Computed values

[HSE] Ga DB backed by three As atoms near the In0.5Ga0.5As(110)/Al2O3 interface, depth 1.1 Å in In0.5Ga0.5As from interface 1, upper In0.5Ga0.5As(110)/Al2O3 interface (remark: one site in one model; one charge is only metastable; a charge may be bound only by the small cell; this method failed its lab check on Si and SiC): E(+1/-1) − E_V, with E_V of In0.5Ga0.5As = 0.93 eV, E_CBM(In0.5Ga0.5As) − ε(+1/-1) = -0.41 eV, defect level (+1/-1) above E_V of a-Al2O3 = 5.02 eV, energy from the +1/-1 transition level up to the amorphous Al2O3 CBM = 0.41 eV, E(0/-1) − E_V, with E_V of In0.5Ga0.5As = 0.83 eV, E_CBM(In0.5Ga0.5As) − ε(0/-1) = -0.31 eV